{"compound": "Rh8Sb2Zr", "space_group": "#71", "system": "neutral H in an interstitial position, 33-atom supercell, referenced to the pure elements", "method": "r2SCAN meta-GGA", "defect formation energy [eV]": -0.4}
{"compound": "In2NTi6", "space_group": "#164", "system": "neutral In-site vacancy, 27-atom supercell, referenced to the pure elements", "method": "r2SCAN meta-GGA", "defect formation energy [eV]": 4.2}
{"compound": "C3MoY3", "space_group": "#63", "system": "neutral Mo-site vacancy, 28-atom supercell, referenced to the pure elements", "method": "GGA-PBEsol", "defect formation energy [eV]": 5.4}
{"compound": "GePt4Si3Ti4", "space_group": "#160", "system": "neutral Si-site vacancy (site 3 of 3), 36-atom supercell, referenced to the pure elements", "method": "HSE06 hybrid DFT", "remark": "doubtful: it includes the strain energy of another functional's geometry", "defect formation energy [eV]": 4.7}
{"compound": "BiCuZn", "space_group": "#216", "system": "neutral Zn antisite on the Bi site, 24-atom supercell, referenced to the pure elements", "method": "DFT-LDA", "remark": "doubtful: it includes the strain energy of another functional's geometry", "defect formation energy [eV]": 0.4}
{"compound": "Ca2LaFeO6", "space_group": "R-3", "system": "neutral H interstitial, 40-atom cell, from the pure elements", "method": "HSE06 hybrid DFT", "remark": "not the ground state; doubtful: it includes the strain energy of another functional's geometry", "defect formation energy [eV]": -1.5}
{"compound": "Bi2RuSc6", "space_group": "#189", "system": "neutral Bi-site vacancy, 27-atom supercell, referenced to the pure elements", "method": "DFT-LDA", "remark": "doubtful: it includes the strain energy of another functional's geometry", "defect formation energy [eV]": 3.7}
{"compound": "S3Se3Sn2Ta", "space_group": "#156", "system": "neutral S antisite on the Se site (site 1 of 3), 36-atom supercell, referenced to the pure elements", "method": "HSE06+D3(BJ)", "remark": "doubtful: it includes the strain energy of another functional's geometry", "defect formation energy [eV]": -0.3}
{"compound": "HfTa2Si2", "space_group": "P4/mbm", "system": "neutral Si-on-Hf antisite, 40-atom cell, from the pure elements", "method": "GGA-PBEsol", "defect formation energy [eV]": 2.8}
{"compound": "NbW3S6Se2", "space_group": "P-6m2", "system": "neutral Se-on-S antisite (site 1 of 3), 36-atom cell, from the pure elements", "method": "rVV10", "defect formation energy [eV]": 0.6}
{"compound": "Ta5VCN5", "space_group": "P3m1", "system": "neutral V vacancy, 48-atom cell, from the pure elements", "method": "GGA-PBEsol", "defect formation energy [eV]": 4.1}
{"compound": "BiRbSn", "space_group": "#186", "system": "neutral Sn-site vacancy, 24-atom supercell, referenced to the pure elements", "method": "r2SCAN meta-GGA", "remark": "doubtful", "defect formation energy [eV]": 1.4}
{"compound": "MgS2SeZn2", "space_group": "#156", "system": "neutral Mg-site vacancy (next to 4 S), 48-atom supercell, referenced to the pure elements", "method": "DFT-LDA", "remark": "doubtful: it includes the strain energy of another functional's geometry", "defect formation energy [eV]": 5.9}
{"compound": "FeCoNi4S8", "space_group": "I-4m2", "system": "neutral S vacancy (next to 1 Fe and 3 Ni), 28-atom cell, from the pure elements", "method": "r2SCAN meta-GGA", "remark": "doubtful: the cells may be in different spin or electronic states, so their differences needn't come from the stated change", "defect formation energy [eV]": 0.7}
{"compound": "PbPt5Si", "space_group": "#123", "system": "neutral Pt-site vacancy (11-fold site), 28-atom supercell, referenced to the pure elements", "method": "DFT-LDA", "remark": "doubtful: it includes the strain energy of another functional's geometry", "defect formation energy [eV]": 1.4}
{"compound": "Mg2In9Sn", "space_group": "P4/mmm", "system": "neutral In vacancy (site 2 of 4), 24-atom cell, from the pure elements", "method": "HSE06 hybrid DFT", "remark": "doubtful: it includes the strain energy of another functional's geometry", "defect formation energy [eV]": 0.4}
{"compound": "C3GeSi12", "space_group": "#1", "system": "neutral Si-site vacancy (site 9 of 12), 32-atom supercell, referenced to the pure elements", "method": "r2SCAN meta-GGA", "defect formation energy [eV]": 1.0}
{"compound": "In4Ga3N7", "space_group": "R3m", "system": "neutral Cu interstitial, 42-atom cell, from the pure elements", "method": "PBEsol+D3", "remark": "doubtful: it includes the strain energy of another functional's geometry", "defect formation energy [eV]": 3.2}
{"compound": "BGa2N3", "space_group": "#44", "system": "neutral Ga antisite on the B site, 30-atom supercell, referenced to the pure elements", "method": "r2SCAN+D3(BJ)", "remark": "doubtful: it includes the strain energy of another functional's geometry", "defect formation energy [eV]": 0.8}
{"compound": "Al4As5Ga3P2", "space_group": "#160", "system": "neutral native Ga interstitial, 56-atom supercell, referenced to the pure elements", "method": "GGA-PBEsol", "remark": "doubtful", "defect formation energy [eV]": 2.6}
{"compound": "BaGe2LaRu2", "space_group": "#99", "system": "neutral Ru antisite on the Ge site (site 1 of 2), 24-atom supercell, referenced to the pure elements", "method": "HSE06 hybrid DFT", "remark": "doubtful: it includes the strain energy of another functional's geometry", "defect formation energy [eV]": 3.0}
{"compound": "B3N6NaSr4", "space_group": "#229", "system": "neutral N-site vacancy, 28-atom supercell, referenced to the pure elements", "method": "PET-OMat-S (machine-learned potential)", "defect formation energy [eV]": 3.1}
{"compound": "Mo2Ta2W3", "space_group": "#12", "system": "neutral Ta antisite on the W site (14-fold site), 28-atom supercell, referenced to the pure elements", "method": "SevenNet-l3i5 (machine-learned potential)", "defect formation energy [eV]": -0.3}
{"compound": "Au4Cu", "space_group": "#12", "system": "neutral Cu-site vacancy, 30-site supercell, μ_Au at the Au-rich limit", "method": "PET-MAD-S 1.6 (machine-learned potential)", "remark": "doubtful: it relaxed to a cell whose proportions differ from the given one's by over 8%", "defect formation energy [eV]": 0.5}